DFT results

compound & case & theory & remark & log10 of the net rate per site in s⁻¹ at 150 °C, ignoring competing reactions & log10 of the net rate per site in s⁻¹ at 250 °C, ignoring competing reactions & log10 of the net rate per site in s⁻¹ at 350 °C, ignoring competing reactions & log10 of the net rate per site in s⁻¹ at 450 °C, ignoring competing reactions \\
\hline
a-Si$_3$N$_4$ with an areal density of 4.3 per nm² for NH$_2$ and 4.3 per nm² for NH & reaction N-H* + Hf(NMe2)4 → N-Hf(NMe2)3* + HNMe2 (Hf(NMe2)4 = tetrakis(dimethylamido)hafnium), 1.16 nm² cell, gas at 10 Pa & transition-state theory on rev-vdW-DF2//r²SCAN+rVV10 & this method missed its lab check on sticking probabilities; crowded by its periodic images; includes a surface proton's move; its edge-sharing tetrahedra may be unusually reactive; one patch of a glass that a learned potential made; the adsorbed molecule has a nearly broken bond; the slab has a lower form & 0.6 & -0.8 & -1.7 & -2.4 \\